DFT results

According to r²SCAN, Al₃MnHf₃Si₂ in P6̄2m, no. 189 has a V_zz at the Hf nucleus of 8.13 ×10²¹ V/m², a Hf quadrupolar asymmetry parameter η_Q of 0.66, a Hf NQCC (absolute value) of 662 MHz, a highest ν_NQR(Hf) of 135 MHz, a V_zz at the Mn nucleus of -0.33 ×10²¹ V/m² and a Mn quadrupolar asymmetry parameter η_Q of 0.92.